Simulation summary

| compound | system | theory | remark | result |
|---|---|---|---|---|
| α-cristobalite SiO2(101) with a single-silanol surface concentration of 4.9 × 10¹⁴ cm⁻² | reaction O-SiH3* + NH2 → O-SiH2* + NH3 (hydrogen abstraction by a radical; following O-H* + SiH3(NiPr2) → O-SiH3* + HNiPr2; the grafted Si is bonded to one O of the surface), in-plane supercell area of 1.63 nm² | RPBE//r2SCAN+rVV10 | not checked against measurements; no other adsorption site was searched | initial-state adsorption energy ΔE_ads (negative if energetically favourable) -0.21 eV |
| OH-terminated α-Al2O3(0001) with a bridging-OH coverage of 15.3 per nm² | reaction O-H* + WCl5 → O-WCl4* + HCl (first ligand exchange), A = 1.37 nm² per surface cell | rev-vdW-DF2//r2SCAN+rVV10 | not checked against measurements | binding energy before reaction (negative if bound) -1.39 eV; net reaction energy including product desorption, from separated reactants to separated products -1.13 eV |
| H-covered (0001) surface of 4H-SiC | reaction CH4(g) + H* → CH3* + H2(g) (exchange with a surface group; the two bonds swap partners) at a surface Si atom, A = 0.98 nm² per surface cell | rev-vdW-DF2//r2SCAN+rVV10 | not checked against measurements | binding energy before reaction (negative if bound) -0.09 eV; net reaction energy including product desorption, from separated reactants to separated products 0.16 eV; pre-desorption reaction energy, from separated reactants to adsorbed products 0.12 eV; E_des of the gaseous product 0.04 eV |
| H-terminated Si(100)-(2×1) (one H per dimer atom) | etch step (*O)(*Si)(*SiH)SiH + HCl(g) → (*O)(*SiH)SiHCl + *SiH (HCl breaking the Si-Si back bond; O inserted in one of its back bonds), simulation cell of 1.18 nm² | HSE06-D3(BJ)//r2SCAN+rVV10 | not checked against measurements | binding energy of the reactant to the surface (negative if bound) -0.21 eV; product energy relative to the separated reactants -0.85 eV |
| Si0.5Ge0.5(100)-(2×1), with one F on each dimer atom | etch step (*Ge)2(*SiF)GeF + HF(g) → (*Ge)(*SiF)GeF2 + *GeH (HF breaking the Ge-Ge back bond), surface area of 1.22 nm² per cell | RPBE//r2SCAN+rVV10 | not checked against measurements; one random arrangement of the alloy | initial-state adsorption energy E_ads (negative values indicate binding) -0.13 eV; reaction energy relative to the separated reactants 0.49 eV |
| pristine monoclinic ZrO2(-111) | etch step CF3I(g) → CF3 (on 1 O and 1 Zr) + I (on 2 Zr) (CF3I breaking its C-I bond), simulation cell of 1.33 nm² | RPBE//r2SCAN+rVV10 | not checked against measurements | binding energy of the reactant to the surface (negative if bound) 0.29 eV; product energy relative to the separated reactants -1.39 eV |
| clean InP(001)-2×4 with mixed dimers | reaction Zn(CH3)2(g) → ZnCH3* + CH3* (dissociative adsorption; ZnCH3 goes to the P atom and CH3 to the In atom) at the two atoms of one dimer (bare In and bare P), 2.77 nm² cell | rev-vdW-DF2//r2SCAN+rVV10 | not checked against measurements | binding energy before reaction (negative if bound) -0.41 eV; reaction energy from separated reactants to product -0.97 eV |
| clean Ge(111)-2x2, adatom model | reaction Ge2H6(g) → GeH3* + GeH3* (dissociative adsorption; GeH3 goes to the Ge adatom and GeH3 to the Ge rest atom) at an adatom and the nearest rest atom (bare Ge and bare Ge), A = 1.66 nm² per surface cell | rev-vdW-DF2//r2SCAN+rVV10 | not checked against measurements | binding energy before reaction (negative if bound) -0.37 eV; reaction energy from separated reactants to product -1.02 eV |